Calculated properties

At the HISS level, Zn3S2Te in R3m, No. 160 shows a calculated band gap of 1.7 eV.

At the hybrid DFT (HSE06) level, anatase TiO2 in I41/amd shows a calculated band gap of 3.6 eV. In the lab, it shows a band gap of 3.2 eV (anatase).

According to SCAN, ordered BeS0.5Se0.5 in P-4m2, No. 115 (at p = 1.5 GPa) has a calculated band gap of 2.9 eV.

According to hybrid DFT (HSE06), MoGa2Al in I4/mmm has a calculated band gap of 0.0 eV.

According to optB86b-vdW, Zn2Mg2SeTe3 in R3m, No. 160 has a calculated band gap of 1.4 eV.

According to DFT (LDA), HgBe4SSe4 in R3m has a calculated band gap of 0.6 eV.

According to DFT (r2SCAN), SnSe2 in I-42d, No. 122 has a calculated band gap of 1.7 eV. In experiments on SnSe2 (phase not stated), the band gap is 1.0 eV (single crystal, indirect).

At the DFT (r2SCAN) level, CaBi2S4 in Cmcm shows a calculated band gap of 1.4 eV.

According to DFT (r2SCAN), ScCdAlO4 in R3m, No. 160 has a calculated band gap of 2.6 eV.

At the DFT (LDA) level, MgGa4 in I4/m, No. 87 shows a calculated band gap of 0.0 eV.

According to hybrid DFT (HSE06), KBaTi2O6 in Fm-3m, No. 225 has a calculated band gap of 0.0 eV.

At the PBEsol+DMFT level, Mn6Bi3SeS2 in C2/m, No. 12 shows a calculated band gap of 0.0 eV.

At the DFT (LDA) level, In4Al2As3Sb3 in P3m1, No. 156 (in the In4Al2P3Sb3 lattice) shows a calculated band gap of 0.0 eV.

According to DFT (r2SCAN), Mg4Zn2S4TeSe in Cm, No. 8 has a calculated band gap of 3.1 eV.

According to hybrid DFT (HSE06), RbCrS2 in R3m, No. 160 (+2% equibiaxial strain in (10-10), other strain components zero) has a calculated band gap of 2.3 eV.

At the DFT (LDA) level, Ga2O3 in Pnnm, No. 58 (in the Al2O3 lattice) shows a calculated band gap of 1.4 eV. Measurements on unstrained Ga2O3 (β, monoclinic) find a band gap of 4.8 eV (approximate).